We ran ωB97M-V/SMD//B3LYP-D4 with no outer waters on [Pb(NH3)(H2O)5]²⁺(aq) (distorted pentagonal pyramidal, singlet) and found that its Wiberg bond index (WBI) for Pb–N(ammonia) is 0.41, its lowest Wiberg index between lead and an aqua ligand is 0.15 and its max. WBI(Pb–OH2) is 0.20. We ran DFT (r2SCAN) on N on O's site in amorphous In2O3 (at an O site originally bonded to In at 2.09 Å, In at 2.10 Å, In at 2.17 Å) (remark: a learned potential made the glass; not checked against measurements, and a related check on crystals missed; the RPA puts such levels lower in energy; one site in one model; in a larger cell the conduction band may take its electrons) and found that its (+1/-1) charge transition level below the CBM is 0.23 eV. We ran rev-vdW-DF2 on C-for-N substitution in a suspended h-BN monolayer (remark: the conduction band edge is a weakly bound state; such values missed their lab check) and found that its (+1/0) charge transition level below the CBM is 4.87 eV and its (0/-1) charge transition level below the CBM is 2.15 eV. We ran r2SCAN+rVV10 on the reaction Sn* + TMEDA(g) → Sn(TMEDA)* (TMEDA = tetramethylethylenediamine) at a top Sn atom (originally bonded to 6 F) on (001) SnF4 (1.65 nm² surface cell) (remark: not checked against measurements) and found that its reaction energy of the ligand uptake step is -2.01 eV. When the reaction Si-CH3 + HCl → Si-Cl + CH4 of one molecule with one Si-CH3 bond in a-SiCN:H (39 at.% H, Si36N22C28H54) (for one representative 1.86 Å Si–C bond, attacked Si coordinated by 2 N and 2 C, leaving C by 3 H and 1 Si, at 110°, 110° and 113° to the breaking bond) is calculated with r2SCAN on r2SCAN+rVV10 geometries (remark: barely checked against measurements; the glass is a bond-switching model; probably about 0.2 eV too low, to judge by coupled cluster on molecules; the highest of 2 saddles; a higher saddle may lie on the way), the E(TS) − E(free molecule) − E(empty glass) is 1.45 eV and the ETS − E(lowest state of the molecule beside the bond) is 1.40 eV. When the reaction Ge-H* + SiMe3(NMe2) → Ge-SiMe3* + HNMe2 (ligand exchange on a hydrogen-ended surface) on Ge(100)-(2×1) with H-Ge-Ge-H surface dimers (1.28 nm² surface cell) is calculated with r2SCAN+rVV10, the ΔE_ZPE of the intrinsic activation barrier (adsorbed state → TS) is 0.12 eV, the zero-point vibrational contribution to the energy of the activated complex, relative to the separated reactants is 0.13 eV, the ZPE correction to the adsorption energy of the unreacted adsorbed state is 0.01 eV and the ZPE contribution to the overall reaction energy, with reactants and products both at infinite separation is 0.13 eV. When the reaction [C2H2O2]H* + RuO4 → [C2H2O2]ORuO2(OH)* at a full inhibitor layer of acetic acid (bound by AcOH + OH* → C2H3O2* + H2O; 3.4 per nm²), less one molecule per cell, on a-SiO2 slab with 4.1 surface OH per nm² (cell footprint 1.45 nm², gas pressure set to 10 Pa) is calculated with transition-state theory on r2SCAN+rVV10 (remark: not checked against measurements; one patch of a glass that a learned potential made; the slab has a lower form; with estimated vibrations), the log₁₀ of the net reaction rate per surface site (s⁻¹) at 150 °C, side reactions ignored is -9.0, the log₁₀ of the net reaction rate per surface site (s⁻¹) at 250 °C, side reactions ignored is -7.4 and the log₁₀ of the net reaction rate per surface site (s⁻¹) at 350 °C, side reactions ignored is -6.2. We ran ωB97M-V/SMD//B3LYP-D4 on the third transition state in the aqueous cleavage of the Si-Si bond of Si(OH)-Si across the dimer of a nine-atom cage cut from Si(100) and capped with H (a cluster model of silicon) by HF2⁻ (3 further explicit waters, etchant at 1 mol/L, associative path; at this point: H transfer) and found that its IAO charge on the central Si atom is 1.15 e and its IAO charge on the leaving Si is -0.22 e. We ran r2SCAN+rVV10//rev-vdW-DF2 on cyclo[CH(SiCl2)CHCHCHCH]* ⟶ cyclo[CH(SiCl)CHCHCHCH]* + Cl* on NbSi2(10-12) with Si termination (remark: the same calculation in rev-vdW-DF2 missed its lab check) and found that its ETS − EIS, with the adsorbed reactant as initial state is 0.16 eV. We ran rev-vdW-DF2 on an ordered monolayer of the carboxylic acid C7H5F9O2 (R-COOH → RCOO* + ½ H2, R = 1H,1H,2H,2H-perfluorohexyl) on bare Cu(111) (2.6 molecules per nm², 1 per cell) (remark: this kind of calculation missed its lab check; such tilts were far too large) and found that its polar angle of the tail axis measured from the substrate normal is 57 °. We ran r2SCAN+rVV10 on a Cl atom (in AlCl; bonded to Al) of reacted AlCl3 (split into AlCl (on W) and 2 × Cl (on W)) on adsorbate-free W (110) facet (surface coverage 0.88 nm⁻²) (remark: other products may be lower) and found that its Cl–Al bond length is 2.10 Å and its vertical position with respect to the top non-H surface atom prior to adsorption is 4.1 Å. We ran DFT (r2SCAN) on an In atom (bonded to 6 O; 3.59 Å from the defect) at an O vacancy (charge +2; the missing O was bonded to 2 In and 2 Ga; nearest metals Ga at 2.2 Å, In at 2.6 Å, In at 2.7 Å, Ga at 2.7 Å and Ga at 3.4 Å) in a-InGaO (In:Ga = 2:1) (remark: not checked against measurements; a learned potential made the glass; without the cell's charged background, about 0.2 eV higher per unit of positive charge; with the core hole its sign may differ) and found that its initial-state In 1s binding energy relative to the average for indium in the defect-free film is 0.28 eV and its initial-state ΔBE(In 1s) vs. the same atom without the defect is 0.14 eV.